DFT results

## BaRh2Ga5 (Immm)
DFT (r2SCAN) results
principal EFG component Vzz at the Ba site: 7.10 ×10²¹ V/m²
quadrupole asymmetry parameter for barium: 0.23
Ba quadrupolar coupling magnitude: 40.5 MHz
highest NQR transition frequency for Ba: 20.4 MHz
principal EFG component Vzz at the Rh site: 1.62 ×10²¹ V/m²
quadrupole asymmetry parameter for rhodium: 0.27

## Mg4CuAg3 (P4/mmm, no. 123)
DFT (r2SCAN) results
resistivity–mean free path product along the worst axis: 10.6 ×10⁻¹⁶ Ω m²

## C15H10F5NO (Cc, no. 9)
r2SCAN+rVV10 results
⟨V_Bader⟩(C): 8.9 Å³
⟨V_Bader⟩(H): 6.4 Å³
⟨V_Bader⟩(O): 17.9 Å³
⟨V_Bader⟩(N): 13.1 Å³
⟨V_Bader⟩(F): 15.8 Å³

## Sr2EuTl3 (P4/mmm)
DFT (r2SCAN) results
⟨V_Bader⟩(Sr): 21.9 Å³
⟨V_Bader⟩(Eu): 23.4 Å³
⟨V_Bader⟩(Tl): 43.0 Å³